Calculated properties

Compound & Symmetry & Case & Functional & Remark & Result \\
\hline
M-yttrium niobate & - & Zn-for-Nb substitution (ZnNb), 1 out of 4 & r2SCAN & - & total spin moment m$_s$ of the cell 3 μB; max. atomic spin moment m$_s$ 0.803 μB \\
monoclinic Zn$_7$HgSeTe$_7$ & No. 6 & Sb-for-Te substitution (SbTe) (site 3 of 7), 1 out of 14 & PBEsol & doubtful & total spin moment m$_s$ of the cell 0.332 μB; max. atomic spin moment m$_s$ 0.056 μB \\
hexagonal lanthanum fluoride & No. 176 & Zr-for-La substitution (ZrLa), 1 out of 12 & optPBE-vdW & - & total spin moment m$_s$ of the cell 1 μB; max. atomic spin moment m$_s$ 0.574 μB \\
orthorhombic KRbC$_2$ & No. 62 & Ba-for-Rb substitution (BaRb), 1 out of 8 & SCAN+rVV10 & - & total spin moment m$_s$ of the cell 0.999 μB; max. atomic spin moment m$_s$ 0.083 μB \\
monoclinic AgMgKS$_2$ & No. 13 & neutral S-on-Ag antisite (SAg), 40-atom simulation cell & PBEsol & - & total spin moment m$_s$ of the cell 1 μB; max. atomic spin moment m$_s$ 0.255 μB \\
trigonal Sn$_2$Ge$_9$Si & No. 156 & Ga-for-Sn substitution (GaSn) (site 1 of 2), 1 out of 8 & r2SCAN & doubtful: the moment doesn't fit the electron count, so bands are partly filled on this k-mesh & total spin moment m$_s$ of the cell 0.556 μB; max. atomic spin moment m$_s$ 0.028 μB \\
tetragonal Co$_2$IrTi$_3$ & No. 123 & Mn-for-Co substitution (MnCo), 1 out of 8 & r2SCAN & doubtful & total spin moment m$_s$ of the cell 8.363 μB \\
AgCo2GaF8 & Cmmm & Pb substituting for Ag, 1 in 4 & r2SCAN & not the ground state & total spin moment m$_s$ of the cell 23 μB; max. atomic spin moment m$_s$ 2.597 μB \\
monoclinic CrScNa$_2$O$_4$ & No. 10 & neutral O vacancy (VO) (3-fold site), 32-atom simulation cell & SCAN & - & total spin moment m$_s$ of the cell 12 μB; max. atomic spin moment m$_s$ 2.912 μB \\
tetragonal NaK$_2$SbO$_4$ & No. 82 & neutral Sb vacancy (VSb), 32-atom simulation cell & r2SCAN+D3(BJ) & - & total spin moment m$_s$ of the cell 5 μB; max. atomic spin moment m$_s$ 1.196 μB \\
Ag2HgSiS2Se2 & C2 & Sb substituting for Se, 1 in 8 & WC & doubtful & total spin moment m$_s$ of the cell 0.324 μB; max. atomic spin moment m$_s$ 0.118 μB \\
trigonal Al$_5$InAsSb$_5$ & No. 156 & Pb-for-Al substitution (PbAl) (site 1 of 5), 1 out of 20 & r2SCAN & doubtful: the moment doesn't fit the electron count, so bands are partly filled on this k-mesh & total spin moment m$_s$ of the cell 0.556 μB; max. atomic spin moment m$_s$ 0.056 μB \\
CaB2SnO6 & R-3 & neutral Ca vacancy, 40-atom cell & MS0 & - & total spin moment m$_s$ of the cell 2 μB; max. atomic spin moment m$_s$ 0.183 μB \\
NaH4AsO5 & P21/m & N substituting for O (next to 1 As and 3 H), 10% N & r2SCAN & - & total spin moment m$_s$ of the cell 1 μB; max. atomic spin moment m$_s$ 0.586 μB \\
tetragonal Cu$_2$Ni$_9$Cr & No. 123 & neutral Ni-on-Cr antisite (NiCr), 48-atom simulation cell & BEEF-vdW & doubtful & total spin moment m$_s$ of the cell 19.94 μB \\
tetragonal Ga$_2$SiS & No. 122 & Ge-for-Ga substitution (GeGa), 1 out of 20 & vdW-DF2 & - & total spin moment m$_s$ of the cell 0.923 μB; max. atomic spin moment m$_s$ 0.172 μB \\